Computed values

r2SCAN+rVV10 gives the etch step HBr(g) → Br (on 1 Ti) + H (on 1 O) (HBr splitting its H-Br bond, starting over Ti and O) on hydroxylated anatase TiO₂(001), with 4.7 terminal OH per nm² (surface area of 1.28 nm² per cell) (remark: not checked against measurements) an activation energy Ea, referenced to the adsorbed state of 0.14 eV, a saddle-point energy relative to the separated reactants of -0.14 eV, a reverse reaction barrier of 0.40 eV and an overall barrier (largest rise from any state to a later one) of 0.14 eV. DFT (r2SCAN) gives a Ga atom (bonded to 4 O; 2.71 Å from the defect) at interstitial H (charge -1; as H on metal; nearest metals Zn at 1.7 Å, In at 2.0 Å, Ga at 2.7 Å, In at 3.2 Å and In at 3.3 Å) in amorphous In-Ga-Zn oxide (In:Ga:Zn = 2:1:1) (remark: such values missed their lab check; a learned potential made the glass; usually not the lowest form at this charge) a ⁷¹Ga quadrupole coupling constant (C_Q) of -22.7 MHz and a ηQ of 0.31. a collision-limit estimate on r2SCAN-D4//PBE0-D3(BJ) gives the gas-phase reaction [MoH5]2 → 2 MoH5 (remark: not checked against measurements) a common logarithm of an upper bound on the high-pressure-limit rate constant in s⁻¹ at 200 °C of -15.4, a common logarithm of an upper bound on the high-pressure-limit rate constant in s⁻¹ at 300 °C of -9.4 and a common logarithm of an upper bound on the high-pressure-limit rate constant in s⁻¹ at 400 °C of -5.1. r2SCAN+rVV10 gives the reaction O-H* + BBr3 → O-BBr2* + HBr (first ligand exchange) on α-cristobalite SiO₂(101) with 4.9 single Si-OH groups per nm² (A = 1.63 nm² per surface cell) (remark: not checked against measurements) an adsorption energy of the reactant before it reacts (negative values mean binding) of -0.81 eV, an energy of the separated products relative to the separated reactants of -0.73 eV, an energy of reaction from isolated reactants to isolated products, at the best site identified of -0.80 eV, an energy of reaction from isolated reactants to adsorbed products, before any product desorbs of -1.15 eV and a ΔE_des of the gaseous product of 0.42 eV. hybrid DFT (HSE06) gives the P_{In} defect in indium gallium zinc oxide (No. 160) (Δμi = 0 for all elements, relative to the elemental phases) (remark: not checked against measurements) a defect formation energy E^f for a mid-gap Fermi level of -0.67 eV, a defect charge state q (EF at midgap) of 2 e and an E_f(q = +2, EF = E_VBM) of -3.71 eV. transition-state theory with Eckart tunneling on PBE0-D3(BJ)//ωB97X-D3(BJ) predicts that the gas-phase oxidative addition Ir(acac) + H2O → IrH(acac)(OH) (acac: acetylacetonate) (remark: the same calculation in ωB97M-V missed its lab check on rates; in ωB97M-V at 300 °C it's limited by collisions, so only an upper bound; overstated, as the saddle lies below the reactants; may be far slower at low pressure) has a log10 of the high-pressure-limit rate constant (cm³ molecule⁻¹ s⁻¹) at 100 °C of -9.3, a log10 of the high-pressure-limit rate constant (cm³ molecule⁻¹ s⁻¹) at 200 °C of -9.2, a log10 of the high-pressure-limit rate constant (cm³ molecule⁻¹ s⁻¹) at 300 °C of -9.2 and a log10 of the high-pressure-limit rate constant (cm³ molecule⁻¹ s⁻¹) at 400 °C of -9.2. B2GP-PLYP-D3(BJ)//ωB97X-D3(BJ) predicts that the gas-phase electron-impact dissociative ionization MoClBr₂ + e⁻ → Br⁺ + MoClBr + 2e⁻ (remark: not checked against measurements) has a thermochemical threshold at 0 K of 15.09 eV. DFT (r2SCAN) gives an O atom (bonded to 3 In and 1 Zn; 3.73 Å from the defect) at interstitial H (charge -1; as a hydroxyl; nearest metals Zn at 2.6 Å, In at 2.6 Å, Zn at 3.0 Å, In at 3.0 Å and In at 3.2 Å) in a-InGaZnO (In:Ga:Zn = 5:1:3) (remark: such values missed their lab check; a learned potential made the glass; it may ionize in a larger cell; metals trap two of the electrons, and in HSE06 such forms are almost never as stable as charge +1; includes a lasting rearrangement of the glass) an electric quadrupole coupling constant C_Q of the O-17 nucleus of 3.01 MHz and a ηQ of 0.33. ωB97M-V/SMD//B3LYP-D4 gives the formation of SiHF₂(OH) and H₂ from SiH₂F₂ and H₂O in aqueous solution (non-ionized species at 1 mol·L⁻¹ in pure water, solvent not modeled explicitly) (remark: checked against only a few measurements) a Gibbs free energy of reaction at 25 °C of -96.4 kJ/mol and a ΔE_rxn (electronic) of -83.2 kJ/mol. PBEsol on HSE06 geometries predicts that the Hfᵢ defect in silicon (charge 0, spin 1, about C3v symmetry, nucleus: Si with 4 Si at 2.31 to 2.46 Å and 1 Hf at 2.52 Å, 2.52 Å from the atom with the most spin, mean of 3 alike) (remark: the ground state is unsure; sensitive to the k-mesh; the isotropic part lacks core polarization) has a ²⁹Si isotropic hf coupling (Axx + Ayy + Azz)/3 of -18.9 MHz and an axial spin-dipolar term b of the ²⁹Si A-tensor (A∥ = a_iso + 2b) of -0.33 MHz. HSE06 (partly with r2SCAN force constants) + T-matrix and Boltzmann transport gives the Mo_{Ga} defect in gallium(III) arsenide (defects of charge -1 at 1 × 10²⁰ cm⁻³, no scattering by free electrons or holes) (remark: the same calculation in r2SCAN missed its lab check on dopants that give free carriers; the defect's scattering is probably a little low; the change in the bonds probably reaches beyond the atoms calculated; from a small supercell, whose images affect the defect strongly) a lattice thermal conductivity at 300 K with a boundary scattering length of 20 nm of 6.72 W/(m·K), a lattice thermal conductivity at 300 K with a boundary scattering length of 100 nm of 14.6 W/(m·K) and a lattice thermal conductivity at 300 K with a boundary scattering length of 1000 nm of 27.3 W/(m·K). r2SCAN on r2SCAN+rVV10 geometries predicts that a surface Ni atom (bonded to 6 Al and 4 Ni, and to S of the adsorbate; level with the adsorbate-free surface's top heavy atom) beside intact adsorbed EtSH on clean NiAl(110) (adsorbed at an areal density of 1.08/nm²) has a ground-state QTAIM charge of Ni of -1.22 e and a QTAIM charge of Ni in the presence of the core hole, including the hole's charge of -0.48 e.